Compound & System & Theory & Remark & Transition-state energy (relative to the separated reactants) [eV] & Activation barrier (from the adsorbed state) [eV] \\
\hline
amorphous SiO2 with 4.1 OH per nm² & reaction O-H* + Mo(NtBu)2(NMe2)2 → O-Mo(NtBu)2(NMe2)* + HNMe2 (Mo(NtBu)2(NMe2)2 = bis(tert-butylimido)bis(dimethylamido)molybdenum) at a full inhibitor layer of butylphosphonic acid (bound by BuPO3H2 + OH* → PC4H10O3* + H2O; 3.4 per nm²), 1.45 nm² cell & ωB97M-V//r²SCAN+rVV10 & not checked against measurements; from a constrained structure, not a true saddle; one patch of a glass that a learned potential made; the slab has a lower form & 3.39 & 4.47 \\